DFT results

When an O dangling bond (backed by one Si) near the interface of SiO2 on 3C-SiC(001) (d_int = 3.6 Å (in a-SiO2, from interface #1)) is calculated with hybrid DFT (HSE06) (remark: one site in one model; shallow levels aren't counted; its depth differs with its charge), the stable charge with the Fermi level at the VBM of 3C-SiC is 0.00 e and the stable charge with the Fermi level at the CBM of 3C-SiC is -1 e.